Computed values

Crystal	Space group	System	Theory	Remark	Mean distance from C to 4 Ga neighbours (for the defect's C, 64-site cell, one k-point) [Å]
zinc-blende GaAs	No. 216	Ga–C defect pair (Ga_{As}–C_{As}), charge +1, Cs symmetry	HSE06 at r²SCAN's lattice	the structure may be metastable in r2SCAN; the ground state's spin is unsure	2.026